formula	symmetry	theory	remark	ΔE relative to the P4/nmm configuration [meV/atom]
AlGaSnBi2	I-4m2	r2SCAN-L	doubtful: it includes the strain energy of another functional's geometry	-1.155
ordered Hf0.5Zr0.5In3	P4/mmm, no. 123	vdW-DF-cx	doubtful: it includes the strain energy of another functional's geometry	-0.073
ordered InAs0.5P0.5	P4/mmm, no. 123	vdW-DF3-opt2	doubtful: it includes the strain energy of another functional's geometry	5.444